First-principles data

- InAl3P4 [P-43m], point defect Li_Al, ordered phase of the alloy: DD-RSH-CAM full width at half maximum of the emission band at 300 K for electron capture at charge -1 0.32 eV
- MgZnO2 [Pmc21], point defect Mn_Mg, ordered phase of the alloy: hybrid DFT (HSE06) (remark: this method missed its lab check on levels) full width at half maximum of the emission band at 300 K for electron capture at charge +1 0.78 eV
- Mg3CdTe4 [P-43m], point defect Si_Mg, ordered phase of the alloy: hybrid DFT (HSE06) (remark: a charge may not be stable) full width at half maximum of the emission band at 300 K for electron capture at charge +2 0.37 eV
- ferroelectric LiNbO3 [R3c], vanadium (V, which isn't a vacancy) on Nb's site: hybrid DFT (HSE06) (remark: this method missed its lab check on levels) luminescence band width at 300 K for capture of a hole by the defect with charge -1 0.81 eV
- MgZnSe2 [P-4m2], point defect Ir_Mg, ordered phase of the alloy: DD-RSH-CAM full width at half maximum of the emission band at 300 K for electron capture at charge +1 0.39 eV
- MgZn7Se8 [F-43m], point defect Hf_Zn, alloy with ordered site occupancy, 4b crystallographic site with 4 adjacent selenium atoms, 2.47 Å away on average: hybrid DFT (HSE06) (remark: a lower state may be missing) luminescence band width at 300 K for capture of a hole by the defect with charge +1 0.30 eV
- wurtzite CdS [P63mc], point defect Pd_i: hybrid DFT (HSE06) (remark: a lower state may be missing; this method missed its lab check on levels) full width at half maximum of the emission band at 300 K for electron capture at charge +1 0.37 eV
- bromellite (BeO), point defect Er_Be: hybrid DFT (HSE06) (remark: the carriers may be the host's own; this method missed its lab check on levels) luminescence band width at 300 K for capture of a hole by the defect with charge 0 0.82 eV
- zinc-blende CdTe, point defect As_Te: hybrid DFT (HSE06) (remark: not converged with the cell's size; not checked against measurements) full width at half maximum of the emission band at 300 K for electron capture at charge 0 0.24 eV
- rutile GeO2, point defect Pt_Ge: hybrid DFT (HSE06) full width at half maximum of the emission band at 300 K for electron capture at charge +1 0.62 eV
- zinc-blende GeSi [F-43m], point defect Ta_Si: hybrid DFT (HSE06) luminescence band width at 300 K for capture of a hole by the defect with charge -1 0.16 eV
- zinc-blende ZnS, point defect C_i: hybrid DFT (HSE06) (remark: a lower state may be missing; this method missed its lab check on levels) full width at half maximum of the emission band at 300 K for electron capture at charge +1 0.47 eV
- InAlP2 [P-4m2], point defect K_In: hybrid DFT (HSE06) luminescence band width at 300 K for capture of a hole by the defect with charge -2 0.32 eV
- α-Ga2O3 [R-3c], point defect Pd_i: DD-RSH-CAM (remark: a lower state may be missing; this method missed its lab check on levels) full width at half maximum of the emission band at 300 K for electron capture at charge +3 0.85 eV
- HfSiO4 [I41/amd], vanadium (V, which isn't a vacancy) on Hf's site: DD-RSH-CAM (remark: this method missed its lab check on levels) luminescence band width at 300 K for capture of a hole by the defect with charge -2 0.76 eV
- rutile (TiO2), point defect Rh_Ti: DD-RSH-CAM (remark: a charge may not be stable) full width at half maximum of the emission band at 300 K for electron capture at charge 0 0.63 eV